Simulation summary

Compound  Space group  Theory  Result
Cr2F5  Cmmm, orthorhombic  r2SCAN+U  net spin moment 0.00 μ_B/atom
Y2RuIrGa2  Pmn2_1, orthorhombic  DFT-PBE  calculated bandgap energy 0.00 eV
Zr2Pt2BeSi  Pmc2_1, orthorhombic  DFT-r2SCAN  ΔH_f -1.07 eV atom⁻¹
Fe4O5(OH)3  P1, triclinic  r2SCAN+U  ΔH_f -1.39 eV atom⁻¹